Calculated properties

compound & symmetry & system & functional & remark & result \\
\hline
trigonal C1 Ge1 Si1 Sn1 & #156 & (11$\bar{2}$0) surface plane, thickness t = 7.4 Å & SevenNet-l3i5 (machine-learned potential) & - & specific surface energy 0.83 J/m² \\
CdI2-type H$_2$ZnO$_2$ & - & 2D slab, 1L nanosheet & r2SCAN+D3(BJ)-ATM & - & EA 1.10 eV \\
1T-SnSe$_2$ & - & 2D slab, 3-layer & LDA & - & IP 6.12 eV \\
NbMoTi2Si4 & Pmm2 & Hf substituting for Ti (next to 4 Mo and 6 Si), 1 in 8 & PET-OMat-S (machine-learned potential) & - & substitution energy 0.35 eV \\
D03 Fe$_3$Si & - & V$_\text{Fe}^{0}$ defect (next to 8 Fe), 32-atom supercell, Fe-rich conditions & PET-OMat-S (machine-learned potential) & - & defect formation enthalpy ΔH$_f$ 1.55 eV \\
orthorhombic O4 Si1 Ti1 & #65 & Nb$_\text{Ti}$ defect, 1 of 4 replaced & r2SCAN+rVV10 & doubtful: it includes the strain energy of another functional's geometry & substitution energy 1.57 eV \\
monoclinic Mo3 O12 W1 & #8 & 2D slab, 2-layer & LDA & doubtful & IP 8.73 eV \\
orthorhombic Hf2 O8 Sn1 Ti1 & #71 & - & PBE & doubtful: it includes the strain energy of another functional's geometry & formation energy -2.89 eV/atom \\
Li2TaNbO6 & R3 & - & HSE06 & - & calculated E$_{gap}$ 5.00 eV \\
monoclinic O4 W1 Zn1 & #13 & P$_\text{O}$ defect (2-fold site), 1 of 16 replaced & r2SCAN & - & substitution energy 6.15 eV \\
ilmenite-type MnGeO3 & R-3 & In substituting for Ge, 1 in 8 & PBEsol & - & net magnetic moment of the simulation cell (spin only) 1 μB; largest local spin magnetic moment μ$_{spin}$ 4.275 μB \\
rhombohedral Mo1 N1 W1 & #160 & (11$\bar{2}$0) surface plane, thickness t = 4.3 Å & LDA & - & D(E) averaged from about 0.2 eV below to about 0.2 eV above E$_F$ 0.805 states/eV per atom \\